Simulation summary

Formula & Symmetry & Method & off-diagonal share of κ$_{lat}$ at 300 K with the r2SCAN meta-GGA [%] & κ$_{L}$ anisotropy (max/min) at 300 K from the r²SCAN phonon BTE & Smallest eigenvalue of the κ$_{L}$ tensor at 300 K (r2SCAN-BTE) [W/(m·K)] & r2SCAN average phonon linewidth-to-frequency ratio at 300 K [%] & κ$_{L}$ along the highest-κ direction at 300 K (r2SCAN, BTE) [W/(m·K)] & Thermal-conductivity-weighted median phonon mean free path at 300 K from r2SCAN BTE calculations [nm] \\
\hline
OsSc$_{4}$Cl$_{4}$ & C2/c, #15 & DFT-r2SCAN & 10 & 2.70 & 1.75 & 1.9 & 4.74 & 23.8 \\